Crystal; Symmetry; System; Functional; Remark; Result
Ag2HgS4Si; Pmn21; -4.5% isotropic strain within the (001) plane; HSE; -; V/N 21.4 Å³/atom
O12Sn3SrTi4; Amm2; -; r²SCAN; -; "D_calc 5.149 g/cm³; average distance from each atom to its closest neighbor 1.960 Å; unit-cell edge length a 7.630 Å; lattice parameter b 7.592 Å; unit cell dimension c 9.210 Å; average distance from the Sn site to its first coordination shell 2.442 Å"
ordered Hf0.5Ti0.5Te2; C2/m; -; r²SCAN; -; DOS near EF (about ±0.2 eV) 0.319 states/eV per atom
CaMgO6Ti2; Pmn21; -; HSE06+BSE; -; "lowest direct exciton binding energy 0.419 eV; spectral position of the lowest-energy bright exciton 3.665 eV; BSE refractive index at 589 nm 2.464"
B4ScZr; P6/mmm; -; LAK; -; DOS near EF (about ±0.2 eV) 0.223 states/eV per atom
C4H8N2O2Se; P-1; -1% isotropic strain within the (010) plane; PBEsol+D3(BJ); -; calculated energy gap 2.43 eV
NiTa; Pm-3m; -; PBEsol+SOC; -; DOS near EF (about ±0.2 eV) 1.339 states/eV per atom
NbCu2CoAl2; Pmma; -2% uniaxial strain along [010]; DFT-LDA; -; "DOS near EF (about ±0.4 eV) 0.527 states/eV per atom; strain energy Es 1.307 meV/atom; uniaxial stress (+ tensile, − compressive) -1.924 GPa"
MgSnSeTe; P63mc; -; GLLB-SC; -; calculated energy gap 1.53 eV
AlRu2Ta2; P4/mbm; -; r²SCAN; -; "D_calc 11.91 g/cm³; average distance from each atom to its closest neighbor 2.638 Å; unit-cell edge length a 7.339 Å; unit cell dimension c 3.060 Å; average distance from the Ru site to its 9 nearest neighbors 2.715 Å"
tetragonal molybdenum dioxide; -; ε_biax = +1.5% in the (110) plane, all other strains zero; HSE; -; "DOS near EF (about ±0.2 eV) 0.081 states/eV per atom; degree of spin polarisation around EF 100 %; maximum local spin moment 1.433 μB"
Ag3Rh3Ir6Al4; Cm; at 8 GPa; HSE; -; calculated energy gap 0.00 eV
GaPt6Sn; Fm-3m; -; r²SCAN; -; calculated energy gap 0.00 eV
PtSn3Sr; I4mm; -; LAK; -; ΔEf -0.53 eV per atom
BiBr2SbSr4; P21/m; -; HSE; -; "unit-cell edge length a 9.332 Å; lattice parameter b 4.835 Å; unit cell dimension c 13.45 Å; D_calc 4.610 g/cm³; average distance from each atom to its closest neighbor 3.295 Å; β (conventional cell) 92.92 °"
Al5CoTi2; P4/mmm; pressurized to 3 GPa; r²SCAN; doubtful; V/N 14.4 Å³/atom
AlKTe2; C2/c; -; HSE; -; θD from the mean sound velocity 133.6 K
ordered Ba0.75Sr0.25PdTe; C2; -; MACE-MPA-0 (machine-learned potential); -; V/N 30.0 Å³/atom
Co3Fe; P-6m2; -; rVV10; -; ΔEf 0.05 eV per atom
Ni3CoInBi; P-6m2; -; r²SCAN; -; V/N 14.2 Å³/atom
anti-CdI2-type Ti2O; P-3m1; +4.5% shear strain between [0001] and [1-100]; r²SCAN; -; "average distance from each atom to its closest neighbor 2.129 Å; shortest Ti–X distance (X in the first shell) 2.129 Å; distance from Ti to its farthest first-shell neighbor 2.174 Å"
gold(III) chloride; P21/c; +0.75% isotropic strain within the (001) plane; PET-MAD-S 1.6+D3(BJ) (machine-learned potential); -; "strain energy Es 0.146 meV/atom; mean in-plane normal stress in the tension-positive convention 0.116 GPa"
ordered GaTe0.5Se0.5; Ima2; -; vdW-DF-cx; doubtful: it includes the strain energy of another functional's geometry; ΔEf -0.37 eV per atom
CGa2Ti6; Fm-3m; -; MACE-MPA-0 (machine-learned potential); -; ΔEf -0.51 eV per atom